Calculated properties

We ran r²SCAN + T-matrix and Boltzmann transport on interstitial H (H<sub>i</sub>) in zinc-blende indium monoarsenide [F-43m, cubic] (charge state +1, free-carrier scattering neglected, defect concentration 1 × 10²⁰ cm⁻³) (remark: this method missed its lab check on dopants that give free carriers; the defect's scattering is probably a little low; the host's gap nearly or wholly closes in this functional; rough, as an atom is too loosely held to be harmonic) and found that its mean phonon-defect scattering rate (0.5 THz) is 0.30 ns⁻¹, its mean phonon-defect scattering rate (1 THz) is 28 ns⁻¹, its mean phonon-defect scattering rate (1.5 THz) is 45 ns⁻¹ and its mean phonon-defect scattering rate (2 THz) is 30 ns⁻¹.